DFT results

silicon dangling bond back-bonded to three silicon atoms near the interface of HfO2 with Si(001), 0.6 Å into the Si from interface 1, the upper (001) face of Si against HfO2, total charge 0, reaction: Si-H + HF → Si-F + H2
functional: HISS
remark: one path at one site in one model; an end point may not be fully relaxed; more than one step, with one saddle converged; the path dips below its end; not checked against measurements
reverse barrier: 1.85 eV

V_N near the interfaces of SiO2 on polar-terminated Al0.25Ga0.75N, 5.9 Å into the Al0.25Ga0.75N from interface 2, the N face, (000-1), of Al0.25Ga0.75N against SiO2, total charge +2, reaction: H in the N vacancy → the vacancy + H on a nearby anion
functional: HSE06
remark: one path at one site in one model; the products have a lower arrangement; not checked against measurements
reverse barrier: 0.82 eV
reaction energy (final less initial state): 1.57 eV

noncrystalline SiO2 surface with 4.1 OH per 100 Å², etch step (*O)SiF3 + HCl(g) + NH3(g) → *OH + NH3(g) + SiClF3(g) (HCl breaking the last Si-O back bond, with NH3 as the proton's relay; once the site has reacted with 2 HF), Si center with bond distances of 1.56, 1.57 and 1.57 Å to F and 1.60 Å to O before reaction, 1.60 Å bond cleaved, 1.45 nm² simulation cell
functional: RPBE//r²SCAN+rVV10
remark: r2SCAN+rVV10 missed its lab check on barriers; a barrierless path may exist; a higher saddle may lie on the way; one patch of a glass that a learned potential made; one site of one small amorphous model; the product is barely a minimum; the saddle covers only a later part of the step; the saddle covers only part of the step; the surface is metastable, as it has a lower form
reverse barrier (from the adsorbed products): 0.01 eV

slab of GaN(0001) passivated with NH2 on ¾ of its uppermost Ga atoms and NH3 on the remaining ¼, etch step *Ga + *NH2 + HI(g) → *Ga-I + NH3(g) (HI turning NH2 into NH3), 1.05 nm² supercell
functional: rev-vdW-DF2//r²SCAN+rVV10
remark: not checked against measurements; a higher saddle may lie on the way; the polar slab has an unscreened field; the saddle covers only a later part of the step; the saddle covers only part of the step; the saddle may be that of another motion
reverse barrier (from the adsorbed products): 0.78 eV

two-Si-backed N dangling-bond trap near Si3N4 on polar-face Al0.25Ga0.75N, 2.4 Å into the amorphous Si3N4 from interface 2, the N face, (000-1), of Al0.25Ga0.75N against Si3N4, total charge 0, reaction: N-H + H′2 → N-H′ + HH′
functional: HSE06
remark: one path at one site in one model; an end point may not be fully relaxed; more than one step, with one saddle converged; the path dips below its end; not checked against measurements
reverse barrier: 1.13 eV

near-interface O vacancy in Al2SiO5/GaN(0001), 0.8 Å into the amorphous Al2SiO5 from interface 1, the Ga face, (0001), of GaN against Al2SiO5, total charge +2, reaction: H in the O vacancy + H on a nearby anion → the vacancy + H2
functional: r2SCAN
remark: one path at one site in one model; not checked against measurements
reverse barrier: 0.36 eV

fluorinated bixbyite In2O3(111), with 3.4 F per nm², ligand transfer F* + Ga(NMe2)3 → NMe2* + GaF(NMe2)2, which hands NMe2 to a top In atom (originally bonded to 3 O and 3 F), 1.78 nm² cell
functional: rev-vdW-DF2//r²SCAN+rVV10
remark: r2SCAN+rVV10 missed its lab check on barriers; a higher saddle may lie on the way; its electronic state is in doubt
reverse barrier (from the adsorbed products): 0.43 eV

non-crystalline Ta2O5 with 4.7 surface OH per nm², reaction O-Zr(NEtMe)3* + H2O → O-Zr(NEtMe)2(OH)* + HNEtMe (co-reactant's ligand exchange; following O-H* + Zr(NEtMe)4 → O-Zr(NEtMe)3* + HNEtMe; the grafted Zr is bonded to one O and one OH of the surface), 1.27 nm² supercell
functional: r²SCAN+rVV10
remark: this method missed its lab check on barriers; a barrierless path may exist; a higher saddle may lie on the way; a lower path may exist; one patch of a glass that a learned potential made; other bonds change too; the saddle covers only a later part of the step; the saddle covers only part of the step
reverse barrier (from the adsorbed products): 0.10 eV

O vacancy near the amorphous HfO2/amorphous Al2O3 interface, 5.0 Å into the amorphous Al2O3 from interface 1, total charge +2, reaction: H in the O vacancy + H on a nearby anion → the vacancy + H2
functional: HSE06
remark: one path at one site in one model; the vacancy has moved by the end; not checked against measurements
reverse barrier: 0.31 eV
reaction energy (final less initial state): 0.95 eV

bare (001) surface of β-Mo2N, etch step *NH + HCl(g) → Cl (on 2 Mo) + *NH-H (HCl splitting its H-Cl bond; once the site has reacted with 1 HCl), 1.44 nm² supercell
functional: RPBE//r²SCAN+rVV10
remark: not checked against measurements; a barrierless path may exist; a higher saddle may lie on the way; a lower path may exist; its electronic state is in doubt; r2SCAN+rVV10's magnetism here may be an artefact; the saddle covers only a later part of the step; the saddle covers only part of the step; the surface is metastable, as it has a lower form
reverse barrier: 0.40 eV

an O vacancy near the interface of amorphous La2O3 on amorphous HfO2, 0.5 Å into the amorphous La2O3 from interface 1, total charge 0, reaction: the O vacancy + H2 → 2 H on its cations
functional: HSE06
remark: one path at one site in one model; the H2 is bound to the site; a doubtful saddle; no saddle lies above both ends; not checked against measurements
reverse barrier: 2.34 eV

V_O defect in the vicinity of the interface between a-Al2O3 and the (001) surface of SnO, 2.7 Å into the amorphous Al2O3 from interface 1, total charge 0, reaction: the O vacancy + H2 → 2 H on its cations
functional: RPBE
remark: one path at one site in one model; the products have a lower arrangement; not checked against measurements
reverse barrier: 1.31 eV
reaction energy (final less initial state): -0.75 eV